Calculated properties

When MgCd2SSe2 in #44 is calculated with PET-OMat-S (machine-learned potential), the mean atomic volume is 27.5 Å³ per atom.

When Zr3Pd5 in #123 ([110] axis strained uniaxially by +0.75%) is calculated with r2SCAN, the lattice parameter along the a axis is 3.474 angstrom, the unit-cell parameter c is 11.70 angstrom, the crystallographic density D_x is 9.475 g/cm³, the average nearest-neighbor distance is 2.792 angstrom, the shortest Pd–neighbor distance in the first coordination shell is 2.754 angstrom and the first-shell Pd bond distance (max.) is 2.961 angstrom.

We ran r2SCAN on AsSeO in I4/mmm and found that its mean atomic volume is 16.6 Å³ per atom.

When Ta3Fe in #223 is calculated with PET-OMat-S (machine-learned potential), the longitudinal sound velocity v_l (polycrystalline) is 4.380 km s⁻¹, the shear sound speed (polycrystalline) is 2.136 km s⁻¹ and the Debye temperature from elastic constants is 281.0 K.

When VCuTe2 in P21/m (spins up-down-up-down) is calculated with HSE06, the largest on-site spin moment is 1.964 μB.

We ran RPA@r2SCAN on CsKInBi in #160 (remark: doubtful: it includes the strain energy of another functional's geometry) and found that its ΔE_f is -0.24 eV per atom.

When NiFe in Pm-3m is calculated with MS-B86bl (remark: doubtful: it includes the strain energy of another functional's geometry), the ΔE_f is 0.04 eV per atom.

We ran r2SCAN on Pb6CdSTe6 in #160 (under biaxial strain of -0.5% in the (0001) plane) and found that its mean atomic volume is 32.4 Å³ per atom.

When YPd2P2 in #129 is calculated with WC, the near-Fermi-level density of states (DOS, window half-width ≈ 0.2 eV) is 0.287 states/eV per atom.

We ran PET-OMat-S (machine-learned potential) on Au6ZnGa in Pmmm (remark: doubtful: it relaxed to a cell whose proportions differ from the given one's by over 8%) and found that its mean atomic volume is 17.3 Å³ per atom.

When Ti2RuRhCo2Al2 in #115 is calculated with TM, the near-Fermi-level density of states (DOS, window half-width ≈ 0.2 eV) is 0.321 states/eV per atom, the DOS spin polarization near E_F is 87.05 % and the largest on-site spin moment is 0.722 μB.

We ran HSE06 on Sc5GaN6 in #12 (under biaxial strain of +2% in the (001) plane) (remark: doubtful) and found that its electron effective mass is 0.32 m_e.

We ran PBEsol on PbSn2HgTe4 in Cmmm and found that its mean atomic volume is 30.6 Å³ per atom.

When CrO in #131 is calculated with MS0 (remark: not the ground state), the net magnetization is 1.69 Bohr magnetons per atom.

When Cs2ScI5 in #123 is calculated with HSE06, the computed minimum direct energy gap is 3.141 eV, the Hill shear modulus is 3.29 GPa, the polycrystalline Young's modulus (Hill) is 8.64 GPa, the single-crystal elastic constant C11 is 14.15 GPa, the single-crystal elastic constant C12 is 1.13 GPa and the single-crystal elastic constant C13 is 3.48 GPa.

We ran HSE06 on TiMnIrSn in #216 and found that its mean atomic volume is 14.8 Å³ per atom.

When UCuSn in #194 is calculated with PBEsol+SOC, the net magnetization is 0.74 Bohr magnetons per atom.

When MoWCoNi2Si4 in #5 (C2 ordered phase, 0% dissimilar pairs) is calculated with SevenNet-l3i5 (machine-learned potential), the energy relative to the ordered Cm structure is 0.365 meV/atom.

We ran r2SCAN on YScZr6Cu4 in #107 and found that its mean atomic volume is 19.9 Å³ per atom.

When Mg6SnSiNF in F-43m (-2.4% uniaxial strain along [111], other dimensions held) is calculated with r2SCAN, the average nearest-neighbor distance is 2.279 angstrom, the shortest Mg–neighbor distance in the first coordination shell is 2.075 angstrom and the first-shell Mg bond distance (max.) is 2.240 angstrom.

We ran r2SCAN+SOC on HfMo6P4 in P-6m2 and found that its computed bandgap is 0.00 eV.

When Sn3GeO8 in #71 (under biaxial strain of -2.4% in the (001) plane) is calculated with PBEsol, the mean atomic volume is 11.1 Å³ per atom.

We ran PBEsol on RbRuS2 in C2/c (at 1.5 GPa) and found that its near-Fermi-level density of states (DOS, window half-width ≈ 0.2 eV) is 0.596 states/eV per atom.

We ran PBEsol on TiRhCu in #63 and found that its ΔE_f is -0.49 eV per atom.